First-principles data

| compound | system | functional | remark | ⁷¹Ga quadrupole coupling C_Q (eQV_zz/h) [MHz] | EFG asymmetry parameter η |
|---|---|---|---|---|---|
| non-crystalline In–Ga–Zn oxide with [In]:[Ga]:[Zn] = 2:1:2 | Ga atom (bonded to 4 O; 2.86 Å from the defect) at interstitial H (charge -1; as H on metal; nearest metals In at 1.8 Å, In at 2.2 Å, Ga at 2.7 Å, Zn at 2.8 Å and Ga at 2.9 Å) | r²SCAN | such values missed their lab check; a learned potential made the glass; usually not the lowest form at this charge | 15.8 | 0.58 |